Calculated properties

With r2SCAN, we obtain for AuCa$_2$Na$_3$O$_6$ [C2/m, No. 12] a quadrupole coupling size (Au) of 37.5 MHz and a highest NQR line (Au) of 18.9 MHz.

Calculations on PdCrZr$_2$ [P4/mmm, No. 123] with r2SCAN yield a Curie temperature of 656 K, a mean field temperature of 921 K, a Curie Weiss temperature of 921 K, a magnon bandwidth of 667 meV, a spin wave stiffness of 1160 meV Å² and an exchange stiffness of 7.9 pJ/m.

Calculations on EuGe2 [Cmmm] with r²SCAN+U yield a Curie Weiss temperature of -67 K.

Calculations on a Se self-interstitial (Se$_{i}$) in AgYSe$_2$ [P2$_1$2$_1$2$_1$, No. 19] with r²SCAN with HSE06 band edges (remark: further charges may be stable) yield a transition level above valence band (0/-2) of 1.25 eV and a transition level below conduction band (0/-2) of 0.80 eV.

Calculations on W2Co9Ni [P4/mmm] with r²SCAN + SOC yield an orbital moments (spins along c, W) of 0.019 μB and an orbital moments (spins along a, W) of 0.005 μB.

With HSE06, we obtain for W on Nb's site in Ba2GaNbO6 [Fm-3m] a transition level above valence band (+1/0) of 3.67 eV, a transition level below conduction band (+1/0) of 1.14 eV, a transition level above valence band (0/-1) of 4.16 eV and a transition level below conduction band (0/-1) of 0.65 eV.

Calculations on PaMgLi$_2$S$_4$ [I$\bar{4}$m2, No. 119] with r2SCAN yield an energy of formation of -1.69 eV/atom.

Calculations on CeMoF6 [P312] with r²SCAN+U shifted to the HSE06 gap yield an onset of direct absorption at 1 per μm of 5.97 eV, a calculated onset above band gap of 1.48 eV, an onset of direct absorption at 10 per μm of 6.13 eV, a direct absorption at 589 nm of 0.00 per μm and an efficiency of an ideal solar cell 0.5 μm thick by direct absorption of 0.0 %.

Calculations on Nb on Zr's site in SrZrO3 [Pnma] with r²SCAN with HSE06 band edges (remark: further charges may be stable) yield a transition level above valence band (+1/0) of 4.51 eV, a transition level below conduction band (+1/0) of 0.80 eV, a transition level above valence band (0/-1) of 4.79 eV, a transition level below conduction band (0/-1) of 0.52 eV, a transition level above valence band (-1/-2) of 5.10 eV and a transition level below conduction band (-1/-2) of 0.21 eV.

Calculations on Ir-193 Moessbauer spectrometry of AlIrRuMn [F$\bar{4}$3m, No. 216] with r2SCAN yield a quadrupole splitting (Ir) of 0.26 mm/s, a field gradient Vzz (Ir) of 1.72 ×10²¹ V/m² and a field gradient's asymmetry (Ir) of 0.00.

With r²SCAN+rVV10, we obtain for the Sb(0001)–ZrO2-terminated BaZrO$_3$(001) interface a spacing of 3.07 Å.

Calculations on B2 CoGa [Pm-3m] with r2SCAN yield a lowest plasmon of 18.52 eV.

Calculations on BiMg2AlO6 [R3] with r2SCAN yield a hole polaron mass of 14 m_e.

With r2SCAN, we obtain for MnMo$_3$Nb$_4$ [P4/mmm, No. 123] (remark: With all its spins parallel, the crystal lies 31 meV per spin above this order in r2SCAN, which is far more than in the model. So its spins don't follow the model, and none of these values can be relied on) a Neel temperature of 866 K, a mean field temperature of 1260 K, a Curie Weiss temperature of 1150 K and a magnon bandwidth of 366 meV.

With r2SCAN, we obtain for PtFe$_3$As$_8$ [P2/m, No. 10] a mean Bader charge (Fe) of 0.38 e, a mean Bader charge (Pt) of -0.35 e and a mean Bader charge (As) of -0.10 e.

Calculations on the random-alloy phase of Gd$_2$Ti$_{0.5}$Ru$_{1.5}$O$_7$ [Fd$\bar{3}$m, No. 227] with r2SCAN yield a net spin moment of 0.00 μB/atom.

Calculations on Au$_2$PdLa [Cmcm, No. 63] with r2SCAN yield a field gradient's asymmetry (La) of 0.14.

Calculations on Zn-site Eu (Eu$_{Zn}$) in zincblende ZnS [F$\bar{4}$3m, No. 216] (in the growth regime where the defect forms most readily) with r²SCAN with HSE06 band edges yield a formation energy with Fermi level in mid gap of 1.80 eV.

Calculations on Y$_6$BS$_5$ [C2/m, No. 12] with r2SCAN yield a lowest plasmon of 12.92 eV.

Calculations on the antimonene/BiOBr vdW heterojunction with HSE06 with a spin-orbit shift (remark: unreliable, as it has next to no gap) yield a calculated lower sheet's gap of 3.008 eV and a calculated upper sheet's gap of 1.466 eV.

Calculations on ZnAg$_2$K$_3$F$_9$ [C2/m, No. 12] with r²SCAN shifted to the HSE06 gap yield a direct absorption at 589 nm of 14 per μm.

Calculations on Co$_9$Ta$_2$Hf [R$\bar{3}$m, No. 166] with r²SCAN + SOC yield an orbital moments (spins along c, Hf) of -0.036 μB and an orbital moments (spins along a, Hf) of -0.047 μB.

Calculations on Au-197 Moessbauer spectrometry of AuSc$_2$YO [P4/mmm, No. 123] with r2SCAN yield a quadrupole splitting (Au) of -0.11 mm/s, a field gradient Vzz (Au) of -1.08 ×10²¹ V/m² and a field gradient's asymmetry (Au) of 0.00.

Calculations on Fe2P on 3C-SiC(001) with r2SCAN yield an interface energy of 1.68 J/m².

Calculations on UPr$_3$O$_6$Cl$_3$ [P6$_3$/m, No. 176] with r2SCAN (remark: 4f levels left out) yield a formation energy with spin-orbit coupling of -3.374 eV/atom.

With r2SCAN, we obtain for BiInIr$_2$Nb$_2$ [I$\bar{4}$2d, No. 122] a field gradient Vzz (Ir) of -12.0 ×10²¹ V/m² and a field gradient's asymmetry (Ir) of 0.90.

With r2SCAN, we obtain for Sc substituting for Ni at the NiGe(101)/Ge(111) interface (sheet concentration of 0.9×10¹⁴ atoms/cm²) (remark: another sort of site lies lower; a nearly equal site gives another shift; an idealized interface; this method failed its lab check) a segregation energy (from the interior of NiGe) of -1.38 eV.

Calculations on CaCo2As2 [I4/mmm] with r²SCAN + SOC yield a magnetic anisotropy constant of -0.30 MJ/m³ and a magnetic anisotropy energy of -0.077 meV per magnetic atom.

With r2SCAN, we obtain for the 197Au Mössbauer spectrum of Ca5PtAu2 [Pbam] a quadrupole splitting (Au) of 0.66 mm/s, a field gradient Vzz (Au) of 6.08 ×10²¹ V/m² and a field gradient's asymmetry (Au) of 0.33.

Calculations on Au$_2$YCa$_2$ [P4/mbm, No. 127] with r2SCAN yield a field gradient Vzz (Au) of -8.48 ×10²¹ V/m², a field gradient's asymmetry (Au) of 0.69, a quadrupole coupling size (Au) of 112 MHz and a highest NQR line (Au) of 60.4 MHz.

Calculations on holes in Zn3V2O8 [Cmce] with r²SCAN + SOC yield a highest power factor over relaxation time (with a coefficient of at least 100 microvolt per K, 300 K) of 9.0 ×10¹⁰ W/(m K² s).

With r²SCAN+rVV10, we obtain for BiYTe$_3$ [R3m, No. 160] a rms displacement at 298 K (Y, c) of 0.108 Å, a rms displacement at 298 K (Y, perpendicular to c) of 0.094 Å, a rms displacement at 298 K (Bi, c) of 0.128 Å, a rms displacement at 298 K (Bi, perpendicular to c) of 0.109 Å, a rms displacement at 298 K (Te, c) of 0.108 Å and a rms displacement at 298 K (Te, perpendicular to c) of 0.102 Å.